DFT results

We ran transition-state theory on r2SCAN+rVV10 on the reaction Ru(acac)2(CO)2 → Ru(acac)2(CO)* + CO (Ru(acac)2(CO)2 = bis(acetylacetonato)dicarbonylruthenium) on methyl-functionalized amorphous SiO2 (model of SiOCH) with 2.8 Si-CH3/nm² and 1.4 OH/nm² (1.45 nm² periodic slab, gas held at 10 Pa) (remark: this method missed its lab check on sticking probabilities; one patch of a glass that a learned potential made; the slab may have a lower form; with estimated vibrations) and found that its log10 of the site-normalised net rate (s⁻¹) at 150 °C, parallel reactions not considered is -13.3, its log10 of the site-normalised net rate (s⁻¹) at 250 °C, parallel reactions not considered is -11.4, its log10 of the site-normalised net rate (s⁻¹) at 350 °C, parallel reactions not considered is -10.0 and its log10 of the site-normalised net rate (s⁻¹) at 450 °C, parallel reactions not considered is -9.0.